Calculated properties

Gd3Ir intermetallic (Pnma) by DFT (r2SCAN) -> first-neighbor distance r(Gd–Ir) 2.76 angstrom